Ge5Si2C (space group P3m1), +3% strain along [11-20], no Poisson relaxation | MACE-MPA-0 (machine-learned potential) | strain-induced change in total energy 6.813 meV/atom | uniaxial stress (+ tensile, − compressive) 3.627 GPa
ordered Cd0.5Hg0.5Se (space group P-4m2), under biaxial strain of +0.5% in the (001) plane | Stillinger-Weber (force field) | strain-induced change in total energy 0.338 meV/atom | direction-averaged in-plane stress σip (positive for tension) 0.385 GPa
AlPO4 (space group I-4), -2% biaxial strain in the (001) plane | r²SCAN | strain-induced change in total energy 1.305 meV/atom | direction-averaged in-plane stress σip (positive for tension) -0.685 GPa
MgZnSiO4 (space group Imma), -2.4% uniaxial strain along [010] | GGA-PBEsol | strain-induced change in total energy 4.607 meV/atom | uniaxial stress (+ tensile, − compressive) -6.306 GPa
ordered PbZr0.5Hf0.5O3 (space group Pmm2), +2% biaxial (001) strain at constant perpendicular cell length | GGA-PBEsol | strain-induced change in total energy 10.85 meV/atom | direction-averaged in-plane stress σip (positive for tension) 6.234 GPa
Zn5MgSe3Te3 (space group P3m1), +2.25% [11-20]/[0001] shear strain | CHGNet 0.3.0 (machine-learned potential) | strain-induced change in total energy 0.216 meV/atom | tangential stress 0.127 GPa
CuPt-ordered GaP0.5As0.5 (space group R3m), +1.5% biaxial (11-20) strain at constant perpendicular cell length | PET-OMat-S (machine-learned potential) | strain-induced change in total energy 5.080 meV/atom | direction-averaged in-plane stress σip (positive for tension) 2.336 GPa
ordered Mg0.5Zn0.5Cl2 (space group C2/m), under biaxial strain of -0.8% in the (100) plane | LDA (remark: doubtful: it includes the strain energy of another functional's geometry) | strain-induced change in total energy -3.021 meV/atom
hafnium molybdenum oxide HfMoO5 (space group Pm), -1.5% [100] uniaxial strain | PET-OMAD-S+D3(BJ) (machine-learned potential) | strain-induced change in total energy 1.343 meV/atom | uniaxial stress (+ tensile, − compressive) -2.256 GPa
ordered Si3.5Ge1.5C2 (space group Imm2), under biaxial strain of -1.5% in the (001) plane | MACE-MPA-0 (machine-learned potential) (remark: doubtful: it relaxed to a cell whose proportions differ from the given one's by over 8%) | strain-induced change in total energy 2.967 meV/atom | direction-averaged in-plane stress σip (positive for tension) -2.242 GPa
ordered Ga0.75Al0.25P0.75As0.25 (space group Amm2), +1.2% [100] uniaxial strain | PET-OMAD-S+D3(BJ) (machine-learned potential) | strain-induced change in total energy 0.974 meV/atom | uniaxial stress (+ tensile, − compressive) 1.300 GPa
ordered Si0.5Ge0.5 (space group P-3m1), -3% [0001] uniaxial strain | GFN1-xTB (tight binding) | strain-induced change in total energy 8.564 meV/atom | uniaxial stress (+ tensile, − compressive) -3.933 GPa
ordered Hg0.5Zn0.5S0.625Se0.375 (space group Cm), +2% [100] uniaxial strain | MACE-MPA-0 (machine-learned potential) | strain-induced change in total energy 1.834 meV/atom | uniaxial stress (+ tensile, − compressive) 1.202 GPa
ordered Sn0.5Si0.5O2 (space group Pc), under biaxial strain of +2% in the (001) plane | LDA | strain-induced change in total energy 1.818 meV/atom | direction-averaged in-plane stress σip (positive for tension) 1.258 GPa
Cr2VWMn4 (space group R-3m), +2.25% biaxial strain in the (0001) plane | PET-OMAD-S (machine-learned potential) | strain-induced change in total energy 10.46 meV/atom | direction-averaged in-plane stress σip (positive for tension) 6.556 GPa
TiMg2GeO6 (space group R3), under biaxial strain of -1% in the (0001) plane | rigid-ion Morse (force field) | strain-induced change in total energy 2.828 meV/atom | direction-averaged in-plane stress σip (positive for tension) -4.484 GPa
CuAu-ordered In0.5Ga0.5Sb (space group P-4m2), +3.6% [110]/[001] shear strain | GGA-PBEsol | strain-induced change in total energy 3.941 meV/atom | tangential stress 1.126 GPa
tungsten titanium oxide WTiO4 (space group I-4m2), +3.6% [100]/[001] shear strain | PET-OMAD-S (machine-learned potential) | strain-induced change in total energy 1.632 meV/atom | tangential stress 1.502 GPa
ordered Hf0.75Zr0.25O2 (space group P-42m), -3.6% biaxial (001) strain at constant perpendicular cell length | GGA-PBEsol | strain-induced change in total energy 62.09 meV/atom | direction-averaged in-plane stress σip (positive for tension) -26.89 GPa
PbGa2O4 (space group Cc), +1.5% biaxial strain in the (001) plane | PET-OMat-S (machine-learned potential) | strain-induced change in total energy 2.762 meV/atom | direction-averaged in-plane stress σip (positive for tension) 1.829 GPa
strontium zirconium oxide Sr2ZrO4 (space group Pbam), under biaxial strain of +0.5% in the (010) plane | rigid-ion Morse (force field) | strain-induced change in total energy 0.401 meV/atom | direction-averaged in-plane stress σip (positive for tension) 0.830 GPa
B2NP (space group R3m), +1.6% uniaxial strain along [0001] | GFN1-xTB (tight binding) | strain-induced change in total energy 3.798 meV/atom | uniaxial stress (+ tensile, − compressive) 8.418 GPa
tetragonal K2SnBr6 (space group P4/mnc), -1.2% biaxial strain in the (001) plane | GGA-PBE | strain-induced change in total energy 0.452 meV/atom | direction-averaged in-plane stress σip (positive for tension) -0.148 GPa
ordered W0.5Mo0.5S1.5Se0.5 (space group P3m1), under biaxial strain of -1.5% in the (0001) plane | SevenNet-l3i5+D3(BJ) (machine-learned potential) | strain-induced change in total energy 6.502 meV/atom | direction-averaged in-plane stress σip (positive for tension) -3.966 GPa
BiSbS3 (space group R3m), -3% uniaxial strain along [1-100] | PBE+D3(BJ) | strain-induced change in total energy 5.289 meV/atom | uniaxial stress (+ tensile, − compressive) -2.196 GPa
Ta2NbAl9 (space group Fmmm), +1.6% uniaxial strain along [001] | PET-OMat-S (machine-learned potential) | strain-induced change in total energy 3.119 meV/atom | uniaxial stress (+ tensile, − compressive) 3.905 GPa
ordered Cd0.5Zn0.5Te (space group Pmn2_1), under biaxial strain of -1% in the (001) plane | bond-order (force field) | strain-induced change in total energy 1.540 meV/atom | direction-averaged in-plane stress σip (positive for tension) -0.831 GPa
ordered Si0.5Ge0.25Sn0.25 (space group Cm), under biaxial strain of +0.5% in the (001) plane | SevenNet-0 (machine-learned potential) | strain-induced change in total energy 0.371 meV/atom | direction-averaged in-plane stress σip (positive for tension) 0.473 GPa
KNbO3 (space group P4mm), +1% uniaxial strain along [100] | GGA-PBEsol | strain-induced change in total energy 1.195 meV/atom | uniaxial stress (+ tensile, − compressive) 3.310 GPa
silica (space group Fd-3m), +1% biaxial (111) strain at constant perpendicular cell length | Tersoff (force field) | strain-induced change in total energy 2.966 meV/atom | direction-averaged in-plane stress σip (positive for tension) 2.562 GPa
copper zinc hafnium sulfide Cu2ZnHfS4 (space group I-4), -1% [110] uniaxial strain | GGA-PBEsol | strain-induced change in total energy 0.376 meV/atom | uniaxial stress (+ tensile, − compressive) -0.581 GPa
ordered PtNiGe0.5Si1.5 (space group Pm), under biaxial strain of +1.6% in the (100) plane | GGA-PBE (remark: doubtful) | strain-induced change in total energy 5.245 meV/atom